DFT results

| formula | space group | system | theory | E_g^dir − E_g (HSE06+G0W0) [eV] |
|---|---|---|---|---|
| Fe2TiSi | Fm-3m | start: HSE06 | G0W0 from HSE06 | 0.02 |